Simulation summary

compound; space group; system; method; result
ordered Mg0.4Zn0.6S; Imm2; +0.5% [010] uniaxial strain; GLLB-SC; calculated E_gap 4.3 eV
Ti2CaBaO6; Amm2; -; r2SCAN; "cell parameter a 7.818 Å; length of lattice vector b 5.578 Å; unit-cell edge length c 5.617 Å; density ρ 5.004 g cm⁻³; average nearest-neighbor distance 2.039 Å"